| Crystal | Case | Functional | Remark | Result |
|---|---|---|---|---|
| amorphous In-Ga-O with In:Ga = 2:1 | O atom (bonded to 3 In and 1 Ga at 1.93 to 2.28 Å), pristine, quenched model 7 | LAK on r²SCAN geometries | such values missed their lab check; a learned potential made the glass | C_Q(¹⁷O) 3.11 MHz |
| an O vacancy near the interface of nitrided SiO2 on the polar faces of 4H-SiC | 5.6 Å into the amorphous SiO2 from interface 1, the Si face, (0001), of 4H-SiC against nitrided SiO2, total charge 0, reaction: Si-Si + H2O → Si-OH + H-Si | HISS + transition-state theory with a kT/h prefactor | one path at one site in one model; may include a change elsewhere in the stack; not checked against measurements | order of magnitude, log10(k/s⁻¹), of the forward rate with zero-point vibrational energy correction at 125 °C -1.4; order of magnitude, log10(k/s⁻¹), of the forward rate with zero-point vibrational energy correction at 400 °C 4.7; log10 of the ZPE-corrected reverse rate constant in s⁻¹ at 125 °C -33.9; log10 of the ZPE-corrected reverse rate constant in s⁻¹ at 400 °C -14.6 |